Q: What does VASP (PBEsol with hybrid band edges) give for Li-doped CuGaSe₂ (10^17.2 cm⁻³) grown at 915 °C with an anion share of 1 and a Cu share of 1?
A: The log10 of the hole concentration in cm⁻³ is 18.51, the log10 of the number of compensating elementary charges per cm³ is 20.48 and the dopant chemical potential relative to saturation is -1.11 eV.

Q: What does r2SCAN+D4 give for ZrNI (R-3m)?
A: The atomic volume is 21 Å^3/atom.